Task: estimate the LAK ΔSCF on r2SCAN geometries result for a Ga atom (neighbours O at 1.83, 1.85 and 1.90 Å; H at 1.65 Å; nearest metal Ga at 3.09 Å; 1.65 Å from the defect) at an O vacancy holding one H (charge +1; as H on metal; the missing O was bonded to 1 Ga and 2 Zn; nearest metals Ga at 1.8 Å, Zn at 1.9 Å, Zn at 2.4 Å, Zn at 3.3 Å and Zn at 3.6 Å) in amorphous Ga-Zn oxide (Ga:Zn = 1:5) (remark: not checked against measurements; a learned potential made the glass; without the cell's charged background, about 0.2 eV higher per unit of positive charge).
Answer: core-level Ga 2p binding-energy shift (relative to its element's mean in the defect-free film) 0.44 eV

Task: estimate the r2SCAN ΔSCF on HSE06 geometries result for a Ga atom (bonded to 5 O at 1.88 to 2.02 Å; bonded to the added O; 0.3 Å into the amorphous InGaZn4O7 from the interface) at interstitial O (charge -2; 0.6 Å into the amorphous Al2O3 from the interface) in a stack of a-Al2O3 on a-InGaZn4O7 (remark: atoms' shifts narrowly missed their lab check; one small model of the interface; includes a wider rearrangement of the stack).
Answer: core-level Ga 2p binding-energy shift (relative to the same atom without the defect) -1.06 eV

Q: What does r2SCAN ΔSCF give for a Ga atom (with a share of the trapped electrons; neighbours O at 1.88, 1.89 and 2.01 Å; nearest metal Zn at 2.39 Å; 3.34 Å from the defect) at interstitial H (charge -1; as a hydroxyl; nearest metals Ga at 2.5 Å, Zn at 2.6 Å, Ga at 2.7 Å, Zn at 2.7 Å and Zn at 2.9 Å) in amorphous Ga-Zn oxide (Ga:Zn = 2:1) (remark: not checked against measurements; a learned potential made the glass; metals trap two of the electrons; includes a lasting rearrangement of the glass; without the cell's charged background, about 0.2 eV higher per unit of positive charge)?
A: The core-level Ga 2p binding-energy shift (relative to its element's mean in the defect-free film) is -0.83 eV.

Q: What does LAK ΔSCF on r2SCAN geometries give for a Ga atom (neighbours O at 1.84, 1.84 and 1.86 Å; H at 1.67 and 1.93 Å; nearest metal In at 2.91 Å; 1.61 Å from the defect) at an O vacancy holding two H (charge 0; as two H on metals; the missing O was bonded to 1 In and 2 Ga; nearest metals Ga at 1.6 Å, Ga at 2.1 Å, In at 2.4 Å, Ga at 3.2 Å and Ga at 3.6 Å) in amorphous ternary oxide containing indium and gallium in a mole ratio of 1 to 5 (remark: not checked against measurements; a learned potential made the glass)?
A: The core-level Ga 2p binding-energy shift (relative to its element's mean in the defect-free film) is -0.46 eV.

Task: estimate the r2SCAN ΔSCF result for a Ga atom (neighbours O at 1.81, 1.84, 1.86 and 1.90 Å; nearest metal Zn at 3.01 Å) in a-InGaZnO (In:Ga:Zn = 1:3:6) (quenched sample no. 7, free of defects) (remark: not checked against measurements; a learned potential made the glass).
Answer: core-level Ga 2p binding-energy shift (relative to its element's mean in the defect-free film) 0.07 eV

Task: estimate the HSE06 ΔSCF result for a Ga atom (bonded to 3 As at 2.40 to 2.42 Å; 2.6 Å from the defect's centre; 1.4 Å into the In0.5Ga0.5As from the interface) at an As dangling bond (backed by two Ga and one In) with added F (charge 0; 0.9 Å into the In0.5Ga0.5As from the interface) in a stack of Al2O3/In0.5Ga0.5As(110) stack (remark: atoms' shifts narrowly missed their lab check; one small model of the interface; the alloy is an ordered stand-in).
Answer: core-level Ga 2p binding-energy shift (relative to the mean line inside the In0.5Ga0.5As without the defect) 0.61 eV

Q: What does LAK ΔSCF on r2SCAN geometries give for a Ga atom (neighbours O at 1.83, 1.88 and 1.89 Å; H at 1.58 Å; nearest metal In at 3.07 Å; 1.58 Å from the defect) at an O vacancy holding two H (charge 0; as two H on metals; the missing O was bonded to 2 In and 2 Ga; nearest metals Ga at 1.6 Å, Ga at 1.9 Å, In at 2.9 Å, In at 3.4 Å and In at 3.5 Å) in amorphous In-Ga-Zn oxide (In:Ga:Zn = 3:2:1) (remark: not checked against measurements; a learned potential made the glass; includes a lasting rearrangement of the glass)?
A: The core-level Ga 2p binding-energy shift (relative to its element's mean in the defect-free film) is 0.11 eV.

Q: What does r2SCAN ΔSCF give for Cd on Ga's site next to a vacancy of N in wurtzite GaN (P63mc) (charge 0, atom: Ga with 3 N at 1.93 to 1.94 Å, 2.0 Å from the defect) (remark: such values missed their lab check, which had only other elements)?
A: The core-level Ga 2p binding-energy shift (relative to the perfect crystal) is 0.31 eV, the initial-state part of the Ga 2p shift (relative to the perfect crystal) is 0.67 eV and the final-state (screening) part of the Ga 2p shift (relative to the perfect crystal) is -0.36 eV.